HSE06 gives AlLaO6SrV in No. 82 an E_form of -3.2 eV per atom.